Calculated properties

(OH + H)/Si(100)-(2×1) (one pair per dimer, all OH on one side of the row), Si atom (in SiH2; bonded to 2 H, and to 2 O of the surface) of the adsorbed product of the step O-H* + O-SiH2Cl* → (O)2SiH2* + HCl (earlier: SiH2Cl2 binds at O-H and loses Cl as HCl), coverage 0.85 per nm² by HSE06 ΔSCF on r2SCAN+rVV10 geometries (remark: its lab check passed, but had no case like this; the surface is metastable, as it has a lower form; the product may have lower forms) → core-level Si 2p3/2 binding energy (from the vacuum level of the adsorbate-free surface, calibrated to one measured line) 106.43 eV, core-level Si 2p3/2 binding-energy shift (relative to the substrate's own line) 2.74 eV
gaseous IrOBr, name: bromooxoiridium by binary-encounter-Bethe (BEB) theory on Hartree-Fock orbitals with an ωB97M-V threshold (remark: not checked against measurements) → total electron-impact ionization cross section at 10 eV 0.00476 Å²
zb-AlN:Be,Ge with Be on 12.5% and Ge on 12.5% of cation sites, stress-free, one quasi-random Al36Be6Ge6N48 cell by r2SCAN+rVV10 (remark: not checked against measurements) → lattice constant a 4.329 Å
bilayer of GaSe-type Ga2SeTe (Te-Ga-Ga-Se from the bottom) on ZrSe2 in AbC AbbA stacking, sites lettered from the bottom, anions in capitals, strained to a common lattice by rev-vdW-DF2 (remark: not checked against measurements; rough, as the gap is nearly or fully closed; sensitive to the choice of valence shells) → interlayer spacing between the facing atomic planes 3.173 Å